Calculated properties

Calculations on the OOH/Ru(0001) adsorption system with rev-vdW-DF2 (remark: a bond is so stretched that an adsorbate may be little more than its pieces; some starts fell apart, so it may be short-lived) yield a d(O_ads–Ru_surf), shortest of 2.08 angstrom and an O–H bond length in the adsorbate of 0.98 angstrom.